crystal  symmetry  theory  result
Ti-Nb-In-Sn compound Ti₂Nb₁₀InSn₃  Pmmm, orthorhombic  r2SCAN  V_zz(Ti) -0.95 ×10²¹ V/m²; asymmetry parameter of the electric field gradient at Ti 0.92; size of the Ti NMR quadrupolar coupling C_Q 5.65 MHz; highest Ti NQR frequency 1.10 MHz; V_zz(In) 1.56 ×10²¹ V/m²; asymmetry parameter of the electric field gradient at In 0.92
KSnI₂Br  P2₁/m, monoclinic  r2SCAN+rVV10  V_zz(I) 23.1 ×10²¹ V/m²; asymmetry parameter of the electric field gradient at I 0.80; size of the I NMR quadrupolar coupling C_Q 384 MHz; highest I NQR frequency 105 MHz; V_zz(Br) 29.0 ×10²¹ V/m²; asymmetry parameter of the electric field gradient at Br 0.15
MgNb3Se6  P6322  r2SCAN  V_zz(Mg) -0.64 ×10²¹ V/m²; asymmetry parameter of the electric field gradient at Mg 0.00; size of the Mg NMR quadrupolar coupling C_Q 3.10 MHz; highest Mg NQR frequency 0.929 MHz; V_zz(Se) -4.67 ×10²¹ V/m²; asymmetry parameter of the electric field gradient at Se 0.83
barium thulium telluride BaTm₂Te₄  Pnma, orthorhombic  r2SCAN+rVV10  V_zz(Ba) 1.54 ×10²¹ V/m²; asymmetry parameter of the electric field gradient at Ba 0.30; size of the Ba NMR quadrupolar coupling C_Q 8.78 MHz; highest Ba NQR frequency 4.46 MHz